DFT results

r²SCAN+rVV10 run on a free-standing (100) film of 2 cation layers cut from α-PbO2-type (Pbcn) TiO2, indexed on a 4.5 × 5.5 × 4.9 Å cell, bare (remark: not checked against measurements; the film left that phase as it relaxed, and what it became depends on the search; these methods wrongly put other TiO2 phases below rutile) finished: excess energy over the rutile-type (P42/mnm) bulk crystal = 1307.5 meV per cation